First-principles data

O vacancy near the SiO₂/Al₀.₂₅Ga₀.₇₅N interface, polar faces of Al₀.₂₅Ga₀.₇₅N, 5.9 Å into the amorphous SiO2 from interface 1, the metal face, (0001), of Al0.25Ga0.75N against SiO2, total charge 0, reaction: among the atoms of Si-Si + a free H atom, a step that forms Si-H / r²SCAN (remark: one path at one site in one model; not checked against measurements) / final-state total energy relative to the neutral site and atomic H in vacuum: -3.18 eV